HISS gives BCCo₄ (Fdd2, orthorhombic) a DOS within ~0.4 eV of E_F of 0.341 states/eV per atom.
HSE06 gives a neutral N interstitial in Cr5S8 (C2/m) (26-atom cell) (remark: not the ground state) a maximum local spin moment of 2.897 μB.